a 3-atom Ag cluster on β-Si3N4(10-10) with 4.5 NH2 and 4.5 NH per nm², lowest form found, unreacted with the surface / r²SCAN+rVV10 (remark: this method missed its lab check) / binding energy per atom relative to isolated adatoms (positive = bound) 1.08 eV / per-atom energy with the bulk metal as zero 1.37 eV / average binding energy per atom of the supported cluster, free-atom reference (positive = bound) 1.80 eV
cluster of 3 In atoms on Si(111) with each top Si atom bonded to one CH3, lowest-energy structure found, unreacted with the surface / rev-vdW-DF2 (remark: the same calculation in r2SCAN+rVV10 missed its lab check) / binding energy per atom relative to isolated adatoms (positive = bound) 0.85 eV / detachment energy of one atom to an isolated adatom 1.33 eV / average binding energy per atom of the supported cluster, free-atom reference (positive = bound) 1.10 eV
Ni_3 cluster on α-cristobalite SiO2(101) (2.4 OSiMe3/nm², 2.4 OH/nm²), lowest-energy structure found, unreacted with the surface / rev-vdW-DF2 (remark: the same calculation in r2SCAN+rVV10 missed its lab check; may include a change of the surface itself; an atom lies within the surface; rests on an intact structure that is metastable against reacting with the surface) / binding energy per atom relative to isolated adatoms (positive = bound) 0.68 eV / detachment energy of one atom to an isolated adatom 1.72 eV